First-principles data

## orthorhombic Ca3 Pb1 Se4 (Pmmm, no. 47)
r2SCAN+rVV10 results
bulk modulus: 54 GPa

## chalcopyrite ZnSiAs$_{2}$, temperature: 300, mass of: Zn, mass: 9.0
Boltzmann equation in r2SCAN, with Zn's mass set to 9 results
mean lattice thermal conductivity at 300 K by the Boltzmann equation in r2SCAN, with one element's mass changed: 66.26 W/(m K)
lattice thermal conductivity in its best direction at 300 K by the Boltzmann equation in r2SCAN, with one element's mass changed: 69.47 W/(m K)
lattice thermal conductivity in its worst direction at 300 K by the Boltzmann equation in r2SCAN, with one element's mass changed: 64.66 W/(m K)
ratio of the best direction's lattice thermal conductivity to the worst's at 300 K by the Boltzmann equation in r2SCAN, with one element's mass changed: 1.07
mean lattice thermal conductivity with one isotope of each element at 300 K by the Boltzmann equation in r2SCAN, with one element's mass changed: 66.98 W/(m K)
mean width of the phonons, as a share of their frequency, at 300 K by the Boltzmann equation in r2SCAN, with one element's mass changed: 0.30 %